First-principles data

We ran DFT (r2SCAN) on Ba1 Ca5 O8 Zr1 [Immm] and found that its electron effective mass is 0.71 mₑ. When C₇H₅NO₅ [P-1] (-0.75% equibiaxial strain in (001)) is calculated with r2SCAN+D3(BJ) (remark: doubtful), the electron effective mass is 3.45 mₑ. We ran hybrid DFT (HSE06) on monoclinic gallium sesquisulfide [Cc] and found that its electron effective mass is 0.28 mₑ. We ran DFT (r2SCAN) on Hf1 O8 Ti2 Zr1 [Cm] (-2.4% biaxial strain parallel to (001), zero out-of-plane strain) and found that its electron effective mass is 0.93 mₑ. When Al1 Ga1 In1 P3 [P3m1] is calculated with DFT (PBEsol), the electron effective mass is 0.12 mₑ. We ran optPBE-vdW on KCO2H [Cmcm] (+1% biaxial strain in the (100) plane) and found that its electron effective mass is 2.22 mₑ. When Br8 C6 O4 [P-1] (at p = 3 GPa) is calculated with rVV10, the electron effective mass is 3.13 mₑ. We ran vdW-DF-cx on CdTlN3O6 [R3] and found that its electron effective mass is 2.30 mₑ. When Bi1 Cl6 Cr1 [C2] (in the BiCrBr₆ lattice) is calculated with MGGAC (remark: doubtful), the electron effective mass is 3.18 mₑ. We ran optB88-vdW on Br2 Cl4 K2 Te1 [I4/mmm] and found that its electron effective mass is 0.46 mₑ. We ran hybrid DFT (HSE06) on β-beryllia (+3% biaxial strain parallel to (100), zero out-of-plane strain) and found that its electron effective mass is 0.54 mₑ. We ran DFT (r2SCAN) on SnTiCl6 [Fm-3m] (remark: doubtful) and found that its electron effective mass is 3.64 mₑ. When C2H6Zn [P21/c] (at 2 GPa) is calculated with r2SCAN+D4, the electron effective mass is 0.94 mₑ. When Hf2 Pt2 S6 Se1 Te1 [P1] is calculated with r2SCAN+D3(BJ) (remark: doubtful), the electron effective mass is 0.38 mₑ. We ran rVV10 on perfluoronaphthalene (C₁₀F₈) (+0.8% [010] uniaxial strain) (remark: doubtful) and found that its electron effective mass is 6.83 mₑ. We ran DFT (PBEsol) on Ti3Pt3Ge2Si [Imm2] (-0.8% biaxial strain in the (001) plane) (remark: doubtful) and found that its electron effective mass is 0.50 mₑ.